At the r2SCAN+rVV10 level, one Cu atom on free-standing graphene with a Stone-Wales defect (at the transition state for passing through) shows a distance from the sheet's mid-plane of 1.10 Å, a Bader charge of Cu of 0.63 e, a Hirshfeld moment of Cu of 0.23 μB, a net spin moment of 1 μB, a shortest Cu-C distance of 1.86 Å and a deformation energy of the sheet of 7.30 eV.
According to transition-state theory with Eckart tunneling on ωB97M-V//ωB97X-D3(BJ), the gas-phase protolysis Al(CH3)3 + (CH3)3CNH2 → Al((CH3)3CNH)(CH3)2 + CH4 (remark: this method missed its lab check on rates) has a log10 of the rate constant in cm³ molecule⁻¹ s⁻¹ (100 °C, high-pressure limit) of -17.3, a log10 of the rate constant in cm³ molecule⁻¹ s⁻¹ (200 °C, high-pressure limit) of -16.9, a log10 of the rate constant in cm³ molecule⁻¹ s⁻¹ (300 °C, high-pressure limit) of -16.5 and a log10 of the rate constant in cm³ molecule⁻¹ s⁻¹ (400 °C, high-pressure limit) of -16.3.
At the r2SCAN+rVV10 level, zinc blende Al0.75Sc0.25N with Y on 8.33% of the cation sites (stress-free, one quasi-random Al32Sc12Y4N48 cell) shows an effective coordination number of Al of 4.0, a mean bond length of Al of 1.916 Å, an effective coordination number of Sc of 4.0, a mean bond length of Sc of 2.074 Å, an effective coordination number of Y of 4.0 and a mean bond length of Y of 2.204 Å.
According to PBEsol, the band of the Si-O stretch of OH bonded to Hf and Si (mixed with the motion of the slab's own bonds; one mode per cell) at the reacting site after the step Hf-O-H* + SiH3(NiPr2) → Hf-O-SiH3* + HNiPr2 (earlier: HfCl4 binds at O-H and loses Cl as HCl, then H2O replaces the grafted group's Cl with OH, releasing HCl (three times)) on SiO2(101) (α-cristobalite, 4.9 single silanols/nm²) (cell covering 1.6 square nanometres) (remark: not checked against measurements; the product may have lower forms; rough, from few k-points) has an infrared intensity (per cell, summed over both in-plane directions) of 260 km/mol.
At the HSE06 on r2SCAN+rVV10 geometries level, layered hexagonal phase of GaN with a lanthanum cation fraction of 33.3%, constrained to stay flat (fully relaxed, single Ga32La16N48 SQS) (remark: not checked against measurements) shows an energy relative to the wurtzite phase of 278.9 meV per formula unit.
According to ωB97X-D3(BJ), the gas-phase formation of Nb(CH3O)4Cl and SiH2ClOCH3 from Nb(CH3O)5 and SiH2Cl2 via ligand exchange has a reaction entropy at 298 K and 1 bar of 4.4 J/(mol K) and a zero-point contribution to the reaction enthalpy of 3.3 kJ/mol.
At the harmonic transition-state theory on RPBE//rev-vdW-DF2 level, the elementary step CH3CH2CH2CH* + * → CH3CH2CH2C* + H* on C54-TiSi2(111) with Si termination shows a log10 of the forward rate constant in s⁻¹ (200 °C) of 8.4, a log10 of the forward rate constant in s⁻¹ (300 °C) of 9.3, a log10 of the forward rate constant in s⁻¹ (400 °C) of 9.9 and a log10 of the backward rate constant in s⁻¹ (300 °C, per site at unit coverages) of 9.2.
At the HSE06 on r2SCAN geometries level, an O atom (bonded to 1 In, 1 Ga and 1 Zn; 3.53 Å from the defect) at interstitial H (charge -1; as a hydroxyl; nearest metals Zn at 2.6 Å, Zn at 2.6 Å, In at 2.7 Å, Ga at 2.8 Å and Ga at 3.1 Å) in InGaZnO4 in a low-density amorphous state at 4.75 g/cm³ (remark: such values missed their lab check; a learned potential made the glass; metals trap two of the electrons, and in HSE06 such forms are almost never as stable as charge +1; the sign means little, as η is near 1) shows a quadrupole coupling C_Q of ¹⁷O of -4.89 MHz.
At the RPBE on rescaled rev-vdW-DF2 geometries level, Ge occupying a single Si vacancy 1.4 Å below the MnP-type RhSi(011) surface with Si termination (c > a > b cell setting) (remark: the same calculation in rev-vdW-DF2 missed its lab check on pure metals) shows a substitution energy (Ge taken from solid Ge, Si returned to solid Si) of 0.65 eV and a segregation energy (from the like site 4.2 Å deep, negative if this site is favored) of -0.03 eV.
According to ωB97M-V//PBE0-D3(BJ), the gas-phase reaction SnCl3Br → SnCl2Br + Cl has a bond dissociation enthalpy at 298 K of 346.3 kJ/mol, a Gibbs energy of reaction at 298 K and 1 bar of 302 kJ/mol, a Gibbs energy of reaction at 500 K and 1 bar of 272 kJ/mol and a Gibbs energy of reaction at 700 K and 1 bar of 241 kJ/mol.
According to scalar-relativistic r2SCAN, an isolated neutral N–Y atom pair (lowest electronic state found, classical scattering, repulsive part of the potential, N projectile on a stationary Y target, lab-frame energy) (remark: not checked against measurements) has a nuclear stopping cross section (at 116 eV) of 69.0 eV Å², a nuclear stopping cross section (at 347 eV) of 125 eV Å², a nuclear stopping cross section (at 1158 eV) of 197 eV Å² and a nuclear stopping cross section (at 3473 eV) of 259 eV Å².
At the HSE06 (partly with r2SCAN force constants) + T-matrix and Boltzmann transport level, a La-on-Mg substitution (La_Mg) in MgO (N_defect = 1e20 cm^-3, charge state +1, free-carrier scattering omitted) (remark: the same calculation in r2SCAN missed its lab check on dopants that give free carriers; the defect's scattering is probably a little low) shows a reduction of the lattice thermal conductivity at 300 K of 37 % and an added thermal resistivity at 300 K of 11 m K/kW.
According to r2SCAN-D4//ωB97X-D3(BJ), the gas-phase protolysis ScCl3 + (CH3)2NNH2 → Sc(CH3N(CH3)NH)Cl2 + HCl (remark: the same calculation in ωB97M-V missed its lab check on transition metals' reaction enthalpies) has a reaction enthalpy at 298 K of 14.5 kJ/mol.
According to r2SCAN ΔSCF, a Mg–H defect pair (Mg_Al–H_i) in AlN (charge 0, atom: N with 3 Al at 1.84 to 1.85 Å and 1 Mg at 2.01 Å, 2.0 Å from the defect) (remark: such values missed their lab check) has a core-level N 1s binding-energy shift (relative to the perfect crystal) of -0.66 eV, an initial-state part of the N 1s shift (relative to the perfect crystal) of -0.65 eV and a final-state (screening) part of the N 1s shift (relative to the perfect crystal) of -0.01 eV.
According to ωB97M-V/C-PCM//B3LYP-D4, the aqueous cleavage of the Si-Ge bond of SiH2(GeH3)-GeH3 (a cluster model of SiGe) by F⁻ (3 further explicit waters, etchant at 1 mol/L, associative path) (remark: this method missed its lab check) has a Gibbs energy of the reactant complex relative to the separated reactants (25 °C) of 45.0 kJ/mol, a Gibbs energy of the first transition state relative to the separated reactants (Si-F forms, 25 °C) of 49.5 kJ/mol, a Gibbs energy of the first intermediate relative to the separated reactants (adduct, 25 °C) of 41.3 kJ/mol, a Gibbs energy of the second intermediate relative to the separated reactants (with the bond broken and a new group on the center, 25 °C) of 63.6 kJ/mol, a Gibbs energy of the third intermediate relative to the separated reactants (with the bond broken and a new group on the center, 25 °C) of 55.7 kJ/mol and a Gibbs energy of the fourth transition state relative to the separated reactants (H transfer, 25 °C) of 69.3 kJ/mol.
According to HSE06, polar orthorhombic (Pca21) ZrO2 with Y on 6.25% of the cation sites, Si on 3.12% of the cation sites and compensating vacancies on 1.56% of the O sites (stress-free, one quasi-random Zr29Y2SiO63 cell) (remark: not checked against measurements) has a mean optical permittivity of 4.55.
According to B2GP-PLYP-D3(BJ)//ωB97X-D3(BJ), the gas-phase dissociative electron attachment e⁻ + NF2Cl → NF2 + Cl⁻ (remark: not checked against measurements) has a thermochemical threshold energy at 0 K of -2.19 eV.
At the HSE06 level, a Re-on-Si substitution (Re_Si) in beta-Si3N4 (P63/m, hexagonal) (net magnetization 2 μB (q = -5), 1 μB (q = -6)) (remark: an unsure charge correction; such values missed their lab check) shows an emission width at 0 K (hole capture at charge -6) of 0.50 eV.
At the r2SCAN on PBEsol geometries level, randomly placed interstitial H atoms in Ru (P63/mmc) (12.0 per 100 lattice sites) shows a density of states at the Fermi level of 0.73 states/(eV atom).
At the r2SCAN ΔSCF on r2SCAN+rVV10 geometries level, a surface W atom (bonded to 10 W, and to Si of the adsorbate; 0.1 Å above the adsorbate-free surface's top heavy atom) beside the adsorbed product of the step SiH2Cl2 → SiH2Cl* + Cl* on uncovered (110) face of tungsten (θ = 0.88 nm⁻²) (remark: its lab check passed, but had no case like this; the product may have lower forms) shows a core-level W 4f7/2 binding energy (from the Fermi level, calibrated to one measured line) of 31.11 eV, a core-level W 4f7/2 binding-energy shift (relative to the substrate's own line) of -0.28 eV, an initial-state part of the W 4f7/2 shift (relative to the substrate's own line) of -0.13 eV and a final-state (screening) part of the W 4f7/2 shift (relative to the substrate's own line) of -0.15 eV.
At the r2SCAN-D4//ωB97X-D3(BJ) level, the SnH2 + H channel of gas-phase SnH3 dissociation (remark: not checked against measurements) shows a bond dissociation energy at 0 K of 2.16 eV.
According to B2GP-PLYP-D3(BJ)//ωB97X-D3(BJ), dissociative electron attachment to gas-phase ZnCl2 yielding ZnCl⁻ + Cl (remark: not checked against measurements) has a thermochemical threshold energy at 0 K of 2.21 eV.
According to PBEsol (partly with r2SCAN force constants) + T-matrix and Boltzmann transport, a Pt-on-C substitution (Pt_C) in 3C-SiC (F-43m, cubic) (q = +1, S = 1/2, n_def = 1 × 10²⁰ cm⁻³, no scattering by free electrons or holes) (remark: the same calculation in r2SCAN missed its lab check on dopants that give free carriers; the defect's scattering is probably a little low; leaves out scattering by the defect's spin or reorientation; from a small supercell, whose images affect the defect strongly; rough, as it relaxed to another structure than r2SCAN's; that move may be an artifact of one k-point; rough, as its distortion may be an artifact of one k-point) has a mean phonon-defect scattering rate (2 THz) of 240 ns⁻¹, a mean phonon-defect scattering rate (3 THz) of 200 ns⁻¹, a mean phonon-defect scattering rate (4 THz) of 31 ns⁻¹, a mean phonon-defect scattering rate (6 THz) of 49 ns⁻¹, a mean phonon-defect scattering rate (8 THz) of 130 ns⁻¹ and a mean phonon-defect scattering rate (12 THz) of 140 ns⁻¹.
At the HSE06 level, Sc on Hf's site in monoclinic HfO2 (P21/c) (net spin 1 μB at charge 0 and 0 μB at charge -1) (remark: the same atoms are lower as another defect) shows a mass-weighted displacement ΔQ between the charge states (0/-1) of 2.96 amu^½ Å and a largest displacement of an atom between the charge states (0/-1) of 0.15 Å.
At the PBEsol level, the Σ13 (320)[001] symmetric tilt grain boundary in rock-salt ZrN (remark: not checked against measurements) shows a work of separation of 2.47 J/m².
According to r2SCAN+rVV10, S/Mo(100) with 7.6 S atoms nm⁻² adsorbed on the originally clean surface (simulation cell with a 0.79 nm² cross-section parallel to the surface) (remark: r2SCAN+rVV10's magnetism here may be an artefact) has a number of broken back bonds in the cell of 0.0.
At the ωB97M-V//ωB97X-D3(BJ) level, the gas-phase dissociation Si(O)HMe⁻ → Si(O)H + CH3⁻ (remark: not checked against measurements) shows a dissociation energy at 0 K of 4.01 eV.
According to r2SCAN+rVV10, Cr/1H-MoTe2 free-standing monolayer with one Te2 double vacancy, both Te atoms of a column removed (one Cr atom) (transition-state structure for through-plane migration across the sheet) has a distance from the sheet's mid-plane of 1.65 Å, a Bader charge of Cr of 0.59 e, a Hirshfeld moment of Cr of 3.33 μB, a net spin moment of 2 μB, a shortest Cr-Mo distance of 2.35 Å and a shortest Cr-Te distance of 2.65 Å.
According to LC-ωPBE-D3(BJ)/SMD//B3LYP-D4, the aqueous cleavage of the Ge-Ge bond of GeH(OH)2-GeH3 (a cluster model of germanium) by HF (3 further explicit waters, etchant at 1 mol/L, associative path) (remark: this method missed its lab check; in ωB97M-V/SMD it lies below a neighboring minimum, so is no barrier from that side) has a Gibbs energy of the first transition state relative to the separated reactants (Ge-F forms and 2 H transfers, 25 °C) of 54.2 kJ/mol and a Gibbs energy of the third transition state relative to the separated reactants (H transfer, 25 °C) of 138.6 kJ/mol.
According to RPBE//r2SCAN+rVV10, the reaction Zr(C2H5)* + F* + C2H6(g) → Zr(C2H5)2* + HF(g) at the added Zr atom (originally bonded to 6 F) on β-ZrF4(100) with one added ZrF4 unit (simulation cell with a 1.54 nm² cross-section parallel to the surface) (remark: not checked against measurements) has a reaction energy of the ligand's uptake of 2.63 eV.
At the r2SCAN level, off-center N on Al's site in Ru2Al3 (I4/mmm) (the 2a Al site) (remark: it's magnetic in only some functionals) shows a relaxation volume (245-site supercell) of 0.5 Å³, a distance from the defect atom to the nearest Al atom of 1.93 Å, a displacement of the N defect atom from the center of its site of 1.46 Å, a Bader charge of the N defect atom of -1.34 e and a local magnetic moment of the N defect atom along the cell's of 0.27 μB.
At the ωB97M(2)//PBE0-D3(BJ) level, the gas-phase reaction Mg(dmae)2 → Mg(dmae) + dmae (dmae: 2-dimethylaminoethoxo) (remark: not checked against measurements) shows a bond dissociation enthalpy at 298 K of 482.6 kJ/mol.